Computed values

We ran HSEsol on rock salt MnO (remark: in its own antiferromagnetic order) and found that its net magnetic moment is 0.00 μB per atom.